{"formula": "Au3Zn4", "sg": "R-3m", "xc": "DFT (r2SCAN)", "atomic volume [Å³/atom]": 16.7}
{"formula": "Fe3C", "sg": "P6322, hexagonal", "xc": "DFT (r2SCAN)", "unscreened plasma frequency [eV]": 3.70, "Fermi velocity v_F (rms) [×10⁵ m/s]": 3.14, "ρ_0λ product [×10⁻¹⁶ Ω m²]": 13.8, "lowest Drude plasma frequency [eV]": 3.46, "highest plasma frequency ω_p in any direction [eV]": 4.14, "resistivity–mean free path product along the best axis [×10⁻¹⁶ Ω m²]": 11.5}
{"formula": "TlInCr2O8·2H2O", "sg": "C2/m, monoclinic", "xc": "DFT (r2SCAN)", "atomic volume [Å³/atom]": 12.3}
{"formula": "Cs2Cd2Te2S", "sg": "C2/m", "xc": "r2SCAN+rVV10", "elastic constant C11 [GPa]": 42.0, "elastic constant C12 [GPa]": 9.0, "elastic constant C13 [GPa]": 10.2, "elastic constant C22 [GPa]": 43.6, "elastic constant C23 [GPa]": 19.4, "elastic constant C33 [GPa]": 31.4}
{"formula": "SrCaAuGa", "sg": "Amm2", "xc": "DFT (r2SCAN)", "mean net atomic charge of Sr from Bader analysis [e]": 1.32, "mean net atomic charge of Ca from Bader analysis [e]": 1.34, "mean net atomic charge of Au from Bader analysis [e]": -1.66, "mean net atomic charge of Ga from Bader analysis [e]": -1.01}
{"formula": "La2Cu4ZnAl3", "sg": "P-4m2", "xc": "DFT (r2SCAN)", "N_5d(E_F) of La in states/(eV·La atom)": 1.46, "N_4f(E_F) of La in states/(eV·La atom)": 0.095, "N_3d(E_F) of Cu in states/(eV·Cu atom)": 0.13, "N_3d(E_F) of Zn in states/(eV·Zn atom)": 0.012, "N_3p(E_F) of Al in states/(eV·Al atom)": 0.75}
{"formula": "Y3Rh3Zn", "sg": "Cmcm", "xc": "DFT (r2SCAN)", "unscreened plasma frequency [eV]": 3.06, "Fermi velocity v_F (rms) [×10⁵ m/s]": 3.46, "ρ_0λ product [×10⁻¹⁶ Ω m²]": 19.6, "lowest Drude plasma frequency [eV]": 2.76, "highest plasma frequency ω_p in any direction [eV]": 3.55, "resistivity–mean free path product along the best axis [×10⁻¹⁶ Ω m²]": 14.8}
{"formula": "Sr2ZrTe4", "sg": "Pbam, orthorhombic", "xc": "r2SCAN+rVV10", "effective mass of holes in the b direction [m_0]": 0.37, "c-axis hole effective mass [m_0]": 0.42, "m_h* along a [m_0]": 0.88}
{"formula": "Zr6Fe7Al16", "sg": "Fm-3m, cubic", "xc": "DFT (r2SCAN)", "volume dependence of the magnetic moment, ∂ln m/∂ln V": 1.67, "incompressibility K [GPa]": 121}
{"formula": "La5AsSe4", "sg": "I4/mmm, tetragonal", "xc": "r2SCAN+rVV10", "unscreened plasma frequency [eV]": 4.46, "Fermi velocity v_F (rms) [×10⁵ m/s]": 6.55, "ρ_0λ product [×10⁻¹⁶ Ω m²]": 17.0, "lowest Drude plasma frequency [eV]": 4.09, "highest plasma frequency ω_p in any direction [eV]": 4.63, "resistivity–mean free path product along the best axis [×10⁻¹⁶ Ω m²]": 15.5}
{"formula": "Ni5CoSe8", "sg": "F-43m, cubic", "xc": "DFT (r2SCAN)", "N_3d(E_F) of Ni in states/(eV·Ni atom)": 0.39, "N_3d(E_F) of Co in states/(eV·Co atom)": 0.63, "N_4p(E_F) of Se in states/(eV·Se atom)": 0.36}
{"formula": "Ti4CuZn", "sg": "P4/mmm", "xc": "DFT (r2SCAN)", "N(E_F) [per eV per atom]": 0.70}